r2SCAN predicts that LiMnBO3 in P-6 has a density of 3.33 g/cm³, an energy above competing phases of -7 meV/atom and a cohesive energy of 5.60 eV/atom. r2SCAN predicts that Li5AlO4 in P-4m2 has a density of 2.26 g/cm³, an energy above competing phases of 44 meV/atom and a cohesive energy of 4.64 eV/atom. In experiments on Li5AlO4 (phase not stated), the density is 2.22 g/cm³. PBE predicts that KYbH3 in Pnma has a density of 4.08 g/cm³, an energy above competing phases of 92 meV/atom, a cohesive energy of 2.21 eV/atom and a states at Fermi level of 0.41 per eV per atom. PBE+U gives NiFeO(AsO$_{4}$) in C2/c, no. 15 a density of 4.57 g/cm³. r2SCAN+D4 predicts that ordered NbI$_{3.5}$Cl$_{0.5}$ in Cc, no. 9 has a density of 5.06 g/cm³. r2SCAN gives Co2FeS4 in Imma a density of 4.51 g/cm³, an energy above competing phases of 58 meV/atom, a cohesive energy of 4.19 eV/atom and a states at Fermi level of 0.33 per eV per atom. PBE predicts that Ag$_{5}$AsS$_{4}$ in Cmc2$_{1}$, no. 36 has a density of 5.56 g/cm³, an energy above competing phases of 17 meV/atom and a cohesive energy of 2.87 eV/atom. r2SCAN+rVV10 predicts that WRe$_{2}$Ni$_{2}$ in Cmcm, no. 63 has a density of 17.07 g/cm³, an energy above competing phases of 96 meV/atom, a cohesive energy of 6.84 eV/atom and a states at Fermi level of 0.82 per eV per atom. r2SCAN+U gives La2MnVO6 in P21/c a density of 6.38 g/cm³ and an energy above competing phases of -2 meV/atom. r2SCAN gives SbO2 in P42/mnm a density of 6.28 g/cm³, an energy above competing phases of 290 meV/atom, a cohesive energy of 3.95 eV/atom and a states at Fermi level of 0.30 per eV per atom. When SbO2 (cervantite, Pna21) is measured, the density is 6.64 g/cm³. When SbO2 (phase not stated) is measured, the cohesive energy is 4.1853 eV per atom (0 K). r2SCAN gives LiScGe$_{2}$O$_{6}$ in Pmc2$_{1}$, no. 26 a density of 5.25 g/cm³ and a cohesive energy of 5.42 eV/atom. r2SCAN predicts that Cr$_{2}$TaWO$_{8}$ in Cmmm, no. 65 has a density of 7.71 g/cm³ and a cohesive energy of 6.36 eV/atom.